Calculated properties

B2 AgCd, +2.25% biaxial strain in the (001) plane, other dimensions held by DFT (r2SCAN) → calculated band-gap energy 0.00 eV; vs expt.: unstrained AgCd (Pm-3m): band gap = 0 eV (metallic, no gap)